{"compound": "Sc₅Ga₃O₁₂ (scandium gallium oxide)", "space_group": "R3, no. 146", "method": "PBE", "remark": "doubtful", "hole effective mass mh* harmonically averaged over directions [m_e]": 1.357}
{"compound": "D023 Al₃Ti(100) surface", "space_group": "I4/mmm, no. 139", "system": "film 5.8 angstroms in thickness", "method": "PBE", "surface energy per unit area [J/m²]": 1.71}
{"compound": "PbSnTe₂ (lead tin telluride)", "space_group": "R3̄m, no. 166", "system": "(112̄0) surface, film 4.6 angstroms in thickness", "method": "PBE", "mean NN distance [angstrom]": 2.993, "vertical distance between the film's topmost and bottommost nuclei [angstrom]": 2.339, "smallest interatomic separation [angstrom]": 2.969}
{"compound": "GePt₂Si", "space_group": "Pmn2₁, no. 31", "method": "PET-OMAD-S (machine-learned potential)", "heat of formation [eV atom⁻¹]": -0.62}